DFT results

We ran r²SCAN on VCu7Ru [Imm2, no. 44] and found that its heat of formation is 0.09 eV/atom.